First-principles data

| formula | space group | functional | remark | formation energy [eV/atom] |
|---|---|---|---|---|
| Rb2BiSbO4 | No. 5 | MACE-MPA-0 (machine-learned potential) | - | -1.57 |
| TiCu4Al | No. 65 | HSE06 | doubtful: it includes the strain energy of another functional's geometry | -0.19 |
| LuCuSn | P63/mmc | PBEsol+D3(BJ) | doubtful: it includes the strain energy of another functional's geometry | -0.54 |
| HgZnSn2Bi4 | I-4 | LDA | - | 0.12 |
| CaLaIr | No. 156 | TPSS | - | -0.31 |
| ScPdCu | Cmcm | PBEsol | - | -0.58 |
| ScRuNiIn | F-43m | r2SCAN | - | -0.43 |
| Th3Se3H3IBr2 | No. 8 | r²SCAN+D3(BJ) | - | -1.66 |
| LiYPtSn | No. 216 | MS2 | - | -0.97 |
| V2Ru3In | No. 123 | OFR2 | - | -0.26 |
| SnGe2SiS8 | No. 81 | PET-OMat-S (machine-learned potential) | - | -0.40 |
| HfZr2Al | No. 123 | HSE06 | - | -0.26 |
| Rh3Sb | No. 194 | WC | doubtful: it includes the strain energy of another functional's geometry | -0.20 |
| Zr4C3N | No. 221 | BEEF-vdW | - | -1.15 |
| SrBeAsH | P3m1 | RPA@r²SCAN | - | -0.86 |
| SrAl2S4 | I422 | PET-MAD-S 1.6 (machine-learned potential) | - | -1.70 |